First-principles data

## monoclinic ZrO2 in P21/c, Cl on O's site next to interstitial H, charge -1, spin 1/2, on the O site with 3 Zr at a mean 2.09 Å, about C1 symmetry, nucleus: Zr with 7 O at 2.05 to 2.34 Å and 1 Cl at 3.28 Å, 4.02 Å from the atom with the most spin
DD-PBE0 on HSE06 geometries results
remark: hardly checked against measurements for such a metal; the orbital term is left out, and may be large; the isotropic part lacks core polarization
⁹¹Zr dipolar hyperfine term T (A∥ = a<sub>iso</sub> + 2T): 0.95 MHz